Computed values

a near-interfacial germanium vacancy in a SiO2/Si0.5Ge0.5 heterostructure ((001) orientation, Si0.5Ge0.5 strained to match Si) (in the Si0.5Ge0.5, 4.9 Å away from interface 2, site bonded to 2 germanium and 2 silicon atoms) was studied in HSE06 (remark: one site in one model; not converged with the cell's size; this method missed its lab check), where its E_T,vert(0→-1) − E_V(Si0.5Ge0.5) equals 0.33 eV, its structural relaxation energy after vertical charging, q = 0 to q = -1 equals 0.16 eV, its E_T,vert(-1→0) − E_V(Si0.5Ge0.5) equals 0.01 eV, its structural relaxation energy after vertical charging, q = -1 to q = 0 equals 0.16 eV and its offset ΔQ of the potential energy minima in the configuration coordinate diagram, 0/-1 equals 2.5 amu^½ Å.
Within DD-PBE0 on HSE06 geometries, a pair made of the germanium vacancy and antimony substituting for germanium (VGe–SbGe) in rutile germanium oxide (charge -2, spin 1/2, about C1 symmetry, nucleus: Ge with 6 O at 1.74 to 1.96 Å, 1.91 Å from the atom with the most spin) (remark: the isotropic part lacks core polarization) is found to have an a_iso(⁷³Ge) of 10.7 MHz and a uniaxial part (A∥ − A_iso)/2 of the Ge-73 hyperfine tensor of 0.26 MHz.